Calculated properties

When a neutral Au-on-Sn antisite defect (next to 4 Au and 8 Pd) in tetragonal Au6 Pd7 Sn3 (space group P4/mmm) (32-atom simulation cell, with respect to the elemental phases) is calculated with r2SCAN+SOC (remark: doubtful: it includes the strain energy of another functional's geometry), the formation enthalpy is 0.60 eV.
We ran hybrid DFT (HSE06) on the (0001) face of rhombohedral Au3 In1 Sn3 (space group R-3) (thickness t = 11.9 Å) and found that its computed E_g is 0.00 eV.
When Hf2Nb2CN2 (space group Imm2) is calculated with TASK, the electronic density of states near the Fermi level (within about 0.2 eV) is 0.328 states/eV per atom.
When the (100) face of tetragonal Ge3 Ru4 Ti1 (space group I4/mmm) (thickness t = 8.5 Å) is calculated with hybrid DFT (HSE06), the computed E_g is 0.00 eV.
We ran DFT (r2SCAN) on monoclinic Cu8 In3 Sn1 (space group Cm) and found that its lattice parameter along the a axis is 8.687 Å, its b-axis lattice constant is 5.015 Å and its c is 8.626 Å.
When a Pb dopant on an Ag site in tetragonal Ag1 Cs1 O1 (space group I4/mmm) (substituted fraction x = 1/12) is calculated with SCAN+rVV10 (remark: doubtful: it includes the strain energy of another functional's geometry), the substitutional energy is 0.54 eV.
We ran DFT-PBEsol on a neutral Se-on-S antisite defect (next to 6 Cd) in trigonal Cd2 S2 Se1 Sn1 (space group P3m1) (24-atom simulation cell, with respect to the elemental phases) and found that its formation enthalpy is 0.12 eV.
We ran optB86b-vdW on Cd substituting for Bi in Ca2Bi2Se5 (space group P-3m1) (1 in 8) (remark: doubtful: it includes the strain energy of another functional's geometry) and found that its substitutional energy is 0.77 eV.
We ran DFT-PBEsol on the (110) face of tetragonal ordered Zr0.2Ti0.8Fe (space group P4/mmm) (thickness t = 6.3 Å) and found that its vacuum work function is 4.43 eV.
When the (100) face of tetragonal Br1 Cl3 Cs2 Sn1 (space group I4mm) (thickness t = 5.5 Å) is calculated with HISS+SOC, the IP is 5.65 eV.
We ran DFT (r2SCAN) on monoclinic Ge2 O6 Sn1 Zn1 (space group C2/c) and found that its E_form is -1.61 eV/atom.
When triclinic Ir1 Lu4 O12 Sc2 (space group P1) is calculated with DFT (r2SCAN) (remark: doubtful), the CBM effective mass is 1.78 m0.
When a F dopant on a C site (site 1 of 3) in rhombohedral C3 Mo1 N1 Ti3 (space group R3m) (substituted fraction x = 1/12) is calculated with r2SCAN-L, the electronic density of states near the Fermi level (within about 0.4 eV) is 0.371 states/eV per atom.
We ran optB88-vdW on an Ag dopant on an Au site in rhombohedral Au1 Bi6 Pd3 Sb2 (space group R-3) (substituted fraction x = 1/4) (remark: doubtful: it includes the strain energy of another functional's geometry) and found that its substitutional energy is 0.55 eV.
We ran DFT-PBEsol on a neutral Li interstitial in SnGeSiO6 (space group P312) (27-atom cell, from the pure elements) and found that its formation enthalpy is -0.40 eV.
We ran SevenNet-l3i5 (machine-learned potential) on monoclinic Bi1 Ga1 Sn1 (space group Cm) (remark: doubtful: it relaxed to a cell whose proportions differ from the given one's by over 8%) and found that its shear modulus (VRH average) is 2.95 GPa, its aggregate Young's modulus Y (VRH) is 8.65 GPa, its VRH Poisson's ratio is 0.465, its polycrystalline longitudinal elastic wave velocity v_l is 2.342 km s⁻¹, its aggregate shear-wave velocity V_S is 0.600 km s⁻¹ and its Debye temperature from elastic constants is 68.15 K.